Simulation summary

crystal & space group & system & functional & largest on-site spin moment [μ_B] \\
\hline
Ca4Cr6MoO16 & Fmm2 & - & DFT (r2SCAN) & 2.750 \\
CdMnTi2O6 & R3 & +0.75% (0001) biaxial strain & DFT (LDA) & 4.634 \\